Computed values

Calculations on Mn3Ga4 (space group R-3m) with HSE06 hybrid DFT yield a mean density of states in a window of roughly ±0.4 eV centred on EF of 0.410 states/eV per atom, a spin polarisation near the Fermi level of -36.07 % and a max. atomic spin moment ms of 3.668 Bohr magnetons.
With HSE12, we obtain for HfZrAg (space group P4/nmm) a mean density of states in a window of roughly ±0.4 eV centred on EF of 0.672 states/eV per atom.
With GGA-PBEsol, we obtain for TiHf6Zr2 (space group Amm2) a mean density of states in a window of roughly ±0.4 eV centred on EF of 0.999 states/eV per atom and an E_mix (ref. TiZr8 and TiHf8, both P6/mmm) of -11.86 meV atom⁻¹.
With HSE06 hybrid DFT, we obtain for the Mg_Ca defect in CaZn (space group P6_3/mmc) (6.25% Mg) a mean density of states in a window of roughly ±0.4 eV centred on EF of 0.596 states/eV per atom.
With MS-PBEl, we obtain for the V_In× defect in Mg7In (space group Fm-3m) (64-atom cell) (remark: doubtful) a mean density of states in a window of roughly ±0.4 eV centred on EF of 0.419 states/eV per atom.
With MS-PBEl, we obtain for V2MnOs (space group P4/mmm) a mean density of states in a window of roughly ±0.4 eV centred on EF of 0.837 states/eV per atom.
Calculations on the V_Pt× defect (site 2 of 5) in ordered PtS0.8SeTe0.2 (space group P3m1) (45-atom cell) with GFN1-xTB (tight binding) yield a mean density of states in a window of roughly ±0.4 eV centred on EF of 0.389 states/eV per atom.
Calculations on Zr2Se3Te (space group C2/m) with MS-B86bl yield a mean density of states in a window of roughly ±0.4 eV centred on EF of 0.160 states/eV per atom.
Calculations on the N_i× defect in La3Ir4P4 (space group Immm) (33-atom cell) with vdW-DF2 yield a mean density of states in a window of roughly ±0.4 eV centred on EF of 0.414 states/eV per atom.
Calculations on the O_i× defect in NbPt (space group P4/mmm) (32-atom cell) with GGA-PBEsol yield a mean density of states in a window of roughly ±0.4 eV centred on EF of 0.622 states/eV per atom.
With GGA-PBEsol, we obtain for TiGe2 (space group P6222) a mean density of states in a window of roughly ±0.4 eV centred on EF of 0.450 states/eV per atom.
With GGA-PBEsol, we obtain for S substituting for N (site 3 of 3) in Nb2Mo3N5 (space group P-6m2) (1 in 20) a mean density of states in a window of roughly ±0.4 eV centred on EF of 0.413 states/eV per atom.
Calculations on a neutral Ge vacancy in La2Rh3Ge (space group R-3m) (24-atom cell) with r2SCAN meta-GGA yield a mean density of states in a window of roughly ±0.4 eV centred on EF of 0.449 states/eV per atom.
Calculations on the Si_S defect in 1T-NbS2 (space group P-3m1) (12.5% Si) with LDA+SOC yield a mean density of states in a window of roughly ±0.4 eV centred on EF of 0.518 states/eV per atom.
Calculations on the W_V defect in Ti3VC2N2 (space group P4/mmm) (1 in 4) with optB88-vdW yield a mean density of states in a window of roughly ±0.4 eV centred on EF of 0.437 states/eV per atom.
Calculations on a neutral V-on-Nb antisite in NbVC (space group C2/m) (36-atom cell) with r2SCAN+SOC yield a mean density of states in a window of roughly ±0.4 eV centred on EF of 0.539 states/eV per atom.
Calculations on ordered PtS0.25Se1.25Te0.5 (space group P3m1) with OFR2 yield a mean density of states in a window of roughly ±0.4 eV centred on EF of 0.309 states/eV per atom.
Calculations on Se substituting for S (4-fold site) in Ta9Ni2S6 (space group P-62m) (5.56% Se) with r2SCAN+SOC yield a mean density of states in a window of roughly ±0.4 eV centred on EF of 0.425 states/eV per atom.
Calculations on the Cd_Ca defect in CaPd3Au2 (space group P6/mmm) (1 in 6) with GGA-PBEsol yield a mean density of states in a window of roughly ±0.4 eV centred on EF of 0.589 states/eV per atom.
With SCAN+rVV10, we obtain for Ag substituting for Au (next to 2 Au, 3 In and 4 Sb) in Au4In3Sb (space group Pmm2) (1 in 16) a mean density of states in a window of roughly ±0.4 eV centred on EF of 0.325 states/eV per atom.
With HSE06 hybrid DFT, we obtain for the Ag_i× defect in Au3Ag (space group Cmmm) (32-atom cell) a mean density of states in a window of roughly ±0.4 eV centred on EF of 0.219 states/eV per atom.
Calculations on the V_Sn× defect in Zr2InSn (space group P4/mmm) (32-atom cell) with r2SCAN meta-GGA yield a mean density of states in a window of roughly ±0.4 eV centred on EF of 0.566 states/eV per atom.
With r2SCAN meta-GGA, we obtain for the As_P defect in Hf4FeP (space group P4/mcc) (1 in 4) a mean density of states in a window of roughly ±0.4 eV centred on EF of 0.837 states/eV per atom.
Calculations on LaYGaAl (space group F-43m) with r2SCAN+SOC yield a mean density of states in a window of roughly ±0.4 eV centred on EF of 0.426 states/eV per atom.